{"compound": "Ta-Sn compound Ta₂Sn", "space_group": "I4/mmm", "method": "MACE-MPA-0 (machine-learned potential)", "formation energy [eV per atom]": 0.00}
{"compound": "K2TiCl2I4", "space_group": "C2/m", "method": "HSE06", "formation energy [eV per atom]": -1.50}
{"compound": "barium calcium tin sulfide (Ba₃Ca₂SnS₆)", "space_group": "C2", "method": "LDA", "remark": "doubtful: it includes the strain energy of another functional's geometry", "formation energy [eV per atom]": -1.90}
{"compound": "Cu-Rh-Al compound CuRh₃Al₄", "space_group": "Pmmm", "method": "HSE06", "formation energy [eV per atom]": -1.05}
{"compound": "Ti-Cd-Ag compound Ti₄CdAg", "space_group": "P4/mmm", "method": "MACE-MPA-0 (machine-learned potential)", "formation energy [eV per atom]": -0.07}
{"compound": "Zn₄BeS₄Te", "space_group": "R3m", "method": "r²SCAN", "formation energy [eV per atom]": -0.85}
{"compound": "Sc-Pd-In-Ga compound ScPd₂InGa₂", "space_group": "P3̄m1", "method": "PBEsol", "formation energy [eV per atom]": -0.65}
{"compound": "TaHf₂S₃Te₃", "space_group": "P3m1", "method": "rVV10", "formation energy [eV per atom]": -0.99}
{"compound": "rubidium iridium telluride (RbIrTe₂)", "space_group": "P3̄m1", "method": "MS2", "formation energy [eV per atom]": -0.56}
{"compound": "HfZr3V4Ge4", "space_group": "I4mm", "method": "LDA", "remark": "doubtful: it includes the strain energy of another functional's geometry", "formation energy [eV per atom]": -0.71}
{"compound": "titanium rhodium silicide (TiRhSi)", "space_group": "P6₃/mmc", "method": "PBEsol+SOC", "formation energy [eV per atom]": -0.92}
{"compound": "KCaBr3", "space_group": "R-3", "method": "MS-PBEl", "formation energy [eV per atom]": -2.04}